{"compound": "Si-precovered Mo(110) (10.7 Si per nm²) with adsorbed MoOCl₃", "system": "1.12 nm² surface supercell", "method": "RPBE//rev-vdW-DF2", "remark": "the same calculation in rev-vdW-DF2 missed its lab check on clean surfaces; the surface itself rearranges; an adsorbed state may be short-lived; it may split as it lands", "change in adsorbate binding energy from the clean surface (positive = weakened, negative = strengthened) [eV]": 2.53}
{"compound": "SiHI₂ on iPr-dad-precovered Ni/Si-terminated NiSi(111) (0.6 iPr-dad/nm²)", "system": "1.54 nm² cell, iPr-dad: 1,4-diisopropyl-1,4-diazabutadiene", "method": "RPBE//rev-vdW-DF2", "remark": "the same calculation in rev-vdW-DF2 missed its lab check on clean surfaces; an adsorbed state may be short-lived; the clean surface's cell may differ in width", "change in adsorbate binding energy from the clean surface (positive = weakened, negative = strengthened) [eV]": -0.05}
{"compound": "Si3H8 adsorbed on Si-terminated IrSi(011) (axes b < a < c) precovered with 8.9 Cl per nm²", "system": "1.57 nm² cell", "method": "RPBE//rev-vdW-DF2", "remark": "the same calculation in rev-vdW-DF2 missed its lab check on clean surfaces; an adsorbed state may be short-lived; it may split as it lands; it binds differently on the clean surface", "change in adsorbate binding energy from the clean surface (positive = weakened, negative = strengthened) [eV]": -0.17}
{"compound": "CH₃O adsorbed on Rh(111) precovered with hexafluoroacetylacetonate at 1.3 per nm²", "system": "1.57 nm² cell, hfac: hexafluoroacetylacetonate", "method": "rev-vdW-DF2", "remark": "this method missed its lab check on clean surfaces; the clean surface's cell may differ in width", "change in adsorbate binding energy from the clean surface (positive = weakened, negative = strengthened) [eV]": -0.17}
{"compound": "chd adsorbed on Ru(0001) precovered with 11.8 F per nm²", "system": "1.02 nm² cell, chd: 1,3-cyclohexadiene", "method": "optB88-vdW//rev-vdW-DF2", "remark": "the same calculation in rev-vdW-DF2 missed its lab check on clean surfaces; includes a transfer of charge that depends on the cell, and is probably overstated; it binds differently on the clean surface", "change in adsorbate binding energy from the clean surface (positive = weakened, negative = strengthened) [eV]": 0.92}
{"compound": "Al(CH₃)₂Cl adsorbed on Al/Ni-terminated NiAl(110) precovered with 3.0 Me-amd per nm²", "system": "1.64 nm² cell, Me-amd: N,N'-dimethylacetamidinate", "method": "rev-vdW-DF2", "remark": "this method missed its lab check on clean surfaces; the clean surface's cell may differ in width; it binds differently on the clean surface", "change in adsorbate binding energy from the clean surface (positive = weakened, negative = strengthened) [eV]": 0.69}
{"compound": "Si₂H₆ adsorbed on the Si-terminated Mo₃Si(110) surface pre-covered by 17.7 F nm⁻²", "system": "1.35 nm² surface supercell", "method": "RPBE//rev-vdW-DF2", "remark": "the same calculation in rev-vdW-DF2 missed its lab check on clean surfaces; the surface itself rearranges; it may split as it lands; an adsorbate has partly split; it binds differently on the clean surface", "change in adsorbate binding energy from the clean surface (positive = weakened, negative = strengthened) [eV]": 0.95}
{"compound": "CH₃CHOH on EtCp-precovered Ir(111) (1.9 EtCp/nm²)", "system": "1.61 nm² surface supercell", "method": "r2SCAN+rVV10//rev-vdW-DF2", "remark": "the same calculation in rev-vdW-DF2 missed its lab check on clean surfaces; the clean surface's cell may differ in width", "change in adsorbate binding energy from the clean surface (positive = weakened, negative = strengthened) [eV]": 0.26}
{"compound": "MoF₆ at Si-terminated MoSi₂(112) (tetragonal polymorph) precovered by 3.2 N(CH₃)₂ per nm²", "system": "1.24 nm² surface supercell", "method": "RPBE//rev-vdW-DF2", "remark": "the same calculation in rev-vdW-DF2 missed its lab check on clean surfaces; a ligand has nearly left the adsorbed molecule", "change in adsorbate binding energy from the clean surface (positive = weakened, negative = strengthened) [eV]": 0.42}
{"compound": "atomic Cl on the (100) facet of CoSi with mixed Co/Si termination in the presence of 1.9 Cp ligands per square nanometre", "system": "1.56 nm² surface supercell", "method": "optB88-vdW//rev-vdW-DF2", "remark": "the same calculation in rev-vdW-DF2 missed its lab check on clean surfaces; the clean surface's cell may differ in width", "change in adsorbate binding energy from the clean surface (positive = weakened, negative = strengthened) [eV]": -0.12}
{"compound": "SiH3SiH2 adsorbed on Si-terminated TaSi2(10-12) precovered with 11.8 Si per nm²", "system": "1.53 nm² cell", "method": "RPBE//rev-vdW-DF2", "remark": "the same calculation in rev-vdW-DF2 missed its lab check on clean surfaces; the clean surface was searched harder than the layer", "change in adsorbate binding energy from the clean surface (positive = weakened, negative = strengthened) [eV]": 0.07}
{"compound": "SiHCl₂ at Si-terminated WSi₂(112) (tetragonal polymorph) precovered by 4.0 N(CH₃)₂ per nm²", "system": "1.24 nm² surface supercell", "method": "optB88-vdW//rev-vdW-DF2", "remark": "the same calculation in rev-vdW-DF2 missed its lab check on clean surfaces; an adsorbed state may be short-lived", "change in adsorbate binding energy from the clean surface (positive = weakened, negative = strengthened) [eV]": 0.56}